Simulation summary

With r2SCAN+rVV10, we obtain for the etch step F2(g) → F (on a further Si) + F (on the site's neighbour Si), with none of the surface's bonds parted (the first reaction of F2 near the Si-Si back bond of (*Si)2(*SiH)SiH; doped with P; P in place of a subsurface Si, two bonds from the site) on Si(100)-(2×1), with one H on each dimer atom (1.18 nm² cell) (remark: a state is metallic, and so sensitive to the k-mesh; for very heavy doping, and the dopant's effect is uncertain by about 0.1 eV) a change in zero-point energy from the separated reactants to the product of 0.02 eV.
With HSE06 on r2SCAN geometries, we obtain for an O atom (bonded to 1 In and 3 Zn; 3.09 Å from the defect) at interstitial H (charge -1; as H on metal; nearest metals Zn at 1.6 Å, Zn at 1.9 Å, Zn at 2.1 Å, Zn at 3.0 Å and Zn at 3.1 Å) in amorphous In-Zn oxide (In:Zn = 1:5) (remark: such values missed their lab check; a learned potential made the glass; usually not the lowest form at this charge) a ¹⁷O quadrupolar coupling constant C_Q of -2.93 MHz.
Calculations on the reaction Rh(hfac)(CO)2* → Rh(CO)2* + hfac* on Rh(211) precovered with 5.6 O per nm² (1.78 nm² cell, hfac: hexafluoroacetylacetonate) with rev-vdW-DF2 (remark: this method missed its lab check on clean surfaces' barriers; DFT didn't follow the whole path) yield an intrinsic activation energy of the surface step, from the adsorbed reactant of 0.85 eV and an ETS − E(gas-phase reactant) of -1.28 eV.
With r²SCAN, we obtain for a Ga atom (bonded to 4 O; to 5 O without the defect; 2.27 Å from the defect) at an O vacancy holding two H (charge +2; as one H on metal and a hydroxyl; the missing O was bonded to 3 Ga; nearest metals Ga at 1.9 Å, Ga at 2.3 Å, Ga at 2.5 Å, Ga at 2.7 Å and Ga at 2.9 Å) in Ga2O3 (amorphous) (remark: such values missed their lab check; a learned potential made the glass) a gallium-71 quadrupolar coupling C_Q of 23.8 MHz and an EFG asymmetry parameter η of 0.28.
Calculations on a 3-layer WSe2 slab in the AbA-CaC-AcA stacking configuration (sites lettered from the bottom, anions in capitals) with rev-vdW-DF2 (remark: not checked against measurements; sensitive to the choice of valence shells) yield an interlayer binding energy Eb per interface of 22.71 meV/Å^2.
Calculations on GaMe3 adsorbed on AlN(10-10), with one NH2 on each top Al and one H on each top N (coverage 1.08 per nm², intact) with r2SCAN+rVV10 yield a substrate deformation energy E_def,sub of 0.43 eV, an adsorbate distortion energy of 0.35 eV, an interaction energy between the distorted adsorbate and distorted surface of -1.86 eV and a non-local van der Waals contribution to the adsorption energy of -0.38 eV.
Calculations on an O atom (bonded to 1 Ga and 3 Zn; 3.07 Å from the defect) at an O vacancy holding one H (charge -1; as H on metal; the missing O was bonded to 3 Ga; nearest metals Ga at 1.5 Å, Ga at 1.9 Å, Ga at 2.0 Å, Zn at 2.5 Å and Zn at 3.4 Å) in amorphous Ga-Zn oxide (Ga:Zn = 1:2) with HSE06 on r2SCAN geometries (remark: such values missed their lab check; a learned potential made the glass; it may ionize in a larger cell; metals trap two of the electrons, and in HSE06 such forms are almost never as stable as charge +1) yield a ¹⁷O quadrupolar coupling constant C_Q of -3.96 MHz.
With rev-vdW-DF2, we obtain for Co(acac)3 adsorbed on Si-terminated CoSi2(111) precovered with 2.0 N(CH3)2 per nm² (1.49 nm² cell, acac: acetylacetonate) (remark: this method missed its lab check on clean surfaces) an adsorption energy E_ads (negative = bound) of -0.96 eV.
With RPBE, we obtain for Si-terminated CoSi2(111)/Ru(0001) coincidence interface with Cu on the Co site (one solute atom per 0.86 nm², matched at 7:13 surface cells, rotated by 5.2°, Ru strained by 2% and 2%) (remark: not checked against measurements; an idealized interface, with no sites tried inside the Ru) a minimum segregation energy over all sites, relative to a substitutional site in bulk CoSi2 (negative if bound) of -0.33 eV.
With RPBE//rev-vdW-DF2, we obtain for the surface reaction SiH3CH3* → SiH2CH3* + H* over CoSi(100) (Co/Si termination) at an acac coverage of 2.6 per nm² (1.56 nm² cell, acac: acetylacetonate) (remark: the reactant is unbound in this method, so this means little; the top lies below the separated reactants or products) an intrinsic activation energy of the surface step, from the adsorbed reactant of 0.24 eV.
With r2SCAN+rVV10, we obtain for a shorted capacitor of polar (Pca21) HfO2 (001) between Mo(110) electrodes (8 cation planes thick, bcc Mo strained to fit the film, abrupt single-domain model, polarization counted from cubic fluorite, with 1/2 N added for each outermost cation at its top interface, polarized toward the top interface, planes counted from the interface that the polarization points away from) (remark: not checked against measurements) a local cation–anion polar displacement normal to the interface at cation plane 2 of 0.27 angstrom, a local cation–anion polar displacement normal to the interface at cation plane 3 of 0.28 angstrom, a local cation–anion polar displacement normal to the interface at cation plane 4 of 0.29 angstrom, a local cation–anion polar displacement normal to the interface at cation plane 5 of 0.29 angstrom, a local cation–anion polar displacement normal to the interface at cation plane 6 of 0.29 angstrom and a local cation–anion polar displacement normal to the interface at cation plane 7 of 0.29 angstrom.
Calculations on aqueous-phase Zn–O bond scission by HF in the Zn(OH)(H2O)2–OGa(OH)2(H2O) cluster model of In-, Ga-, Zn- or Sn-based oxides (IGZO, ITO, etc.) (3 further explicit waters, etchant at 1 mol/L, a path on which the metal first binds the new group) with LC-ωPBE-D3(BJ)/SMD//B3LYP-D4 (remark: this method missed its lab check; the change with temperature is unreliable; the metal has fewer neighbors than in many solids, so may react far more easily than its film; the metal may hold too few waters; ωB97M-V's barriers on metals are below measured ones; forms with a further bridge, which can be much lower, were left out) yield a base-10 logarithm of the per-bond Eyring rate in s⁻¹ at 80 °C and an etchant concentration of 1 mol L⁻¹ of 7.7.